{"compound": "Cr2SbTe", "space_group": "P-6m2, #187", "system": "(0001) biaxial strain, ε = +2.4%", "method": "GGA-PBEsol", "electronic DOS in a window of about ±0.2 eV centered on the Fermi energy [states/eV per atom]": 0.571, "mean Fermi velocity ⟨vF⟩ [10⁵ m/s]": 4.202, "spin polarization P close to the Fermi level [%]": 30.61, "largest atomic spin magnetic moment [μ_B]": 2.991, "elastic strain energy [meV atom⁻¹]": 10.53, "average in-plane stress (σxx + σyy)/2 (tensile > 0) [GPa]": 3.456}
{"compound": "NaH", "space_group": "Fm-3m", "system": "+2.4% uniaxial strain along [001]", "method": "DFT-LDA", "elastic strain energy [meV atom⁻¹]": 1.139, "uniaxial stress (tension positive) [GPa]": 1.138}
{"compound": "BiAsSeTe2", "space_group": "R3m, #160", "method": "HSE", "calculated Eg (direct) [eV]": 0.222}
{"compound": "CuGaSe2", "space_group": "P3m1, #156", "method": "GGA-PBEsol", "electronic DOS in a window of about ±0.2 eV centered on the Fermi energy [states/eV per atom]": 0.177, "mean Fermi velocity ⟨vF⟩ [10⁵ m/s]": 2.612}
{"compound": "FeCo2Pt", "space_group": "C2/m, #12", "method": "GGA-PBEsol", "E_f [eV/atom]": 0.1}
{"compound": "CdZn3S2Te2", "space_group": "P-4m2, #115", "system": "(001)-plane biaxial strain: +1.6%, cell clamped out of plane", "method": "GGA-PBE", "elastic strain energy [meV atom⁻¹]": 3.562, "average in-plane stress (σxx + σyy)/2 (tensile > 0) [GPa]": 1.632}
{"compound": "Cu2S", "space_group": "I41/amd, #141", "system": "(001) biaxial strain, ε = +1.5%", "method": "PET-MAD-S 1.6 (machine-learned potential)", "elastic strain energy [meV atom⁻¹]": 1.775, "average in-plane stress (σxx + σyy)/2 (tensile > 0) [GPa]": 1.250}
{"compound": "sigma-Ta2Al", "system": "at 10 GPa", "method": "GGA-PBEsol", "cell volume per atom [A^3/atom]": 16}